Simulation summary

1. ZnInGaO4 (space group #160), Ca-for-Ga substitution, ordered approximant, net defect charge -1 e: DFT-PBEsol (remark: its small supercell probably lowers the symmetry) Ca-O bond length (3 nearest O atoms) 2.14 Å, Ca–O stretching force constant for the 3 nearest O neighbors 7.6 eV/Å², Ca–O distance (4th nearest O atom) 2.19 Å, k_stretch(Ca–O) for the 4th nearest O 5.4 eV/Å², Ca–O distance (5th nearest O atom) 2.24 Å, k_stretch(Ca–O) for the 5th nearest O 4.3 eV/Å²
2. beta-Ga2O3 (space group #12), Ca-for-Ga substitution, octahedrally coordinated Ga site, q = -1: DFT-r2SCAN minimum calcium–oxygen separation r_min 2.16 Å, k_stretch(Ca–O) for the nearest O 7.3 eV/Å², Ca–O distance (2nd to 3rd nearest O atoms) 2.21 Å, k_stretch(Ca–O) for the 2nd–3rd closest O atoms to Ca 6.1 eV/Å², Ca–O distance (4th nearest O atom) 2.28 Å, k_stretch(Ca–O) for the 4th nearest O 4.3 eV/Å²
3. MgO (space group Fm-3m), Ca on Mg's site, neutral: DFT-PBEsol Ca-O bond length (6 nearest O atoms) 2.21 Å, Ca–O stretching force constant for the 6 nearest O neighbors 4.8 eV/Å²